Measurements on Ag3Sn (Cu3Ti type (oP8), Pmmn) find a resistivity of 12.5 μΩ cm.
Q: What does r2SCAN give for Ag3Sn in I4/mmm?
A: The a-axis resistivity at room temperature is 9.7 micro-ohm cm and the electrical resistivity along the c axis at room temperature is 12 micro-ohm cm.

Task: estimate the r2SCAN result for CaLaPt₂ in Amm2.
Answer: a-axis resistivity at room temperature 17 micro-ohm cm, 300 K resistivity in the b direction 18 micro-ohm cm and electrical resistivity along the c axis at room temperature 24 micro-ohm cm

Q: What does PBEsol with spin–orbit coupling give for CrB-type HfNi?
A: The a-axis resistivity at room temperature is 27 micro-ohm cm, the 300 K resistivity in the b direction is 33 micro-ohm cm and the electrical resistivity along the c axis at room temperature is 34 micro-ohm cm.

Task: estimate the r2SCAN result for BaMg₂Ge₂ in I4/mmm.
Answer: a-axis resistivity at room temperature 69 micro-ohm cm and electrical resistivity along the c axis at room temperature 60 micro-ohm cm